{"compound": "Ag₂MnN₂", "space_group": "P-3m1, no. 164", "method": "SevenNet-l3i5 (machine-learned potential)", "remark": "without LO-TO splitting", "highest phonon wavenumber at q = 0 (without LO–TO splitting) [cm^-1]": 536}
{"compound": "MoReSe₄", "system": "sheet, under an in-plane biaxial strain of +0.75%", "method": "PET-OMat-S (machine-learned potential)", "E(ε) − E(0) [meV atom⁻¹]": 1.014, "average in-plane stress σ_2D (+ tensile, − compressive) [N/m]": 0.689}
{"compound": "Al₃PAsSb", "space_group": "P3m1, no. 156", "system": "under +1.5% shear between [0001] and [11-20]", "method": "DFT (PBEsol)", "E(ε) − E(0) [meV atom⁻¹]": 0.532, "shear stress τ [GPa]": 0.471}
{"compound": "Cr2WMoN4", "space_group": "P3m1", "system": "P3m1 order with 14% unlike pairs", "method": "MACE-MPA-0 (machine-learned potential)", "atomic volume [Å^3/atom]": 9.3}
{"compound": "Ta₃Si", "space_group": "P4₂/n, no. 86", "system": "under uniaxial strain of -1.6% in the [001] direction", "measured": "unstrained Ta3Si (PTi3 type, P42/n): density 14.11 g/cm³; unstrained Ta3Si (Ti3P type, P42/n): a = 10.19, c = 5.17 Å", "method": "r2SCAN meta-GGA", "lattice parameter along the a axis [Å]": 10.22, "unit-cell parameter c [Å]": 5.109, "volumetric mass density [g/cm^3]": 14.22, "mean nearest-neighbor separation [Å]": 2.572, "shortest center-to-vertex distance in the Ta coordination polyhedron [Å]": 2.562, "longest Ta bond length in the first coordination shell [Å]": 3.216}
{"compound": "Al₃B₅N₈", "space_group": "Imm2, no. 44", "method": "rev-vdW-DF2", "longest N bond length in the first coordination shell [Å]": 1.629}
{"compound": "H2SeO3", "space_group": "P1", "system": "at 2 GPa", "method": "PBEsol+D3(BJ)", "conduction-band effective mass [mₑ]": 0.92}
{"compound": "LuGa₂AlSe₆", "space_group": "R3, no. 146", "method": "DFT (PBEsol)", "theoretical direct band gap [eV]": 0.562}
{"compound": "TaRuSe4", "space_group": "P21/c", "method": "DFT (PBE)", "mean distance d_avg of the 3 nearest atoms from the Se site [Å]": 2.557}
{"compound": "anti-Ruddlesden-Popper Sr₄Sb₂O", "method": "r2SCANh", "theoretical band gap [eV]": 1.82}
{"compound": "HfTa₂C₂Si", "space_group": "P3m1, no. 156", "method": "DFT (PBE)", "lattice parameter along the a axis [Å]": 3.235, "unit-cell parameter c [Å]": 9.066, "volumetric mass density [g/cm^3]": 11.97, "mean nearest-neighbor separation [Å]": 2.302, "shortest center-to-vertex distance in the Si coordination polyhedron [Å]": 2.729, "longest Si bond length in the first coordination shell [Å]": 2.847}
{"compound": "MoSeTe", "space_group": "P-6m2, no. 187", "method": "DFT-LDA", "remark": "without LO-TO splitting", "highest phonon wavenumber at q = 0 (without LO–TO splitting) [cm^-1]": 342}
{"compound": "Ta₂O₅", "space_group": "Cmmm, no. 65", "method": "SCAN", "remark": "doubtful: it includes the strain energy of another functional's geometry", "relative energy E_rel (reference: C2/c structure) [meV atom⁻¹]": 19.49}
{"compound": "Sr₄ScNbSe₈", "space_group": "C2/m, no. 12", "method": "DFT (PBE)", "E_f [eV per atom]": -1.52}
{"compound": "brownmillerite Sr₂In₂O₅", "system": "under uniaxial strain of -3% in the [001] direction", "method": "DFT (PBE)", "E(ε) − E(0) [meV atom⁻¹]": 5.673, "uniaxial normal stress (compression negative) [GPa]": -3.623}
{"compound": "PbCdGeTe₄", "space_group": "I-4, no. 82", "method": "GLLB-SC", "conduction-band effective mass [mₑ]": 0.48}
{"compound": "NbV₄C₃", "space_group": "P6₃/mmc, no. 194", "system": "pressurized to 5 GPa", "method": "GFN1-xTB (tight binding)", "atomic volume [Å^3/atom]": 9.8}
{"compound": "Mg₂LiGe", "space_group": "F-43m, no. 216", "method": "rSCAN", "remark": "doubtful", "electronic density of states near the Fermi level (within about 0.2 eV) [states/eV per atom]": 0.373, "mean Fermi speed [10⁵ m/s]": 8.094}
{"compound": "B₂PN", "space_group": "P-4m2, no. 115", "system": "biaxial ε_∥ = -1.6%, (001) plane", "method": "GFN1-xTB (tight binding)", "lowest zone-centre optic mode frequency (negative when imaginary) [cm^-1]": 388.5}
{"compound": "CrNbN₂", "space_group": "Imma, no. 74", "method": "HSE06 hybrid DFT", "maximum local spin moment [μB]": 2.504}
{"compound": "Zr4HfO10", "space_group": "R-3m", "system": "at 4 GPa", "method": "DFT (PBEsol)", "atomic volume [Å^3/atom]": 10.6}
{"compound": "SnZrF₆", "system": "sheet, under an in-plane biaxial strain of +0.5%", "method": "HSE06@PBE", "theoretical band gap [eV]": 6.53}
{"compound": "NbMoRuCo", "space_group": "Pmmm", "method": "PET-OMat-S (machine-learned potential)", "remark": "without LO-TO splitting", "highest phonon wavenumber at q = 0 (without LO–TO splitting) [cm^-1]": 256}
{"compound": "FeNiO₂", "space_group": "C2/m, no. 12", "method": "DFT (PBEsol)", "remark": "doubtful: it includes the strain energy of another functional's geometry", "E_f [eV per atom]": -0.77}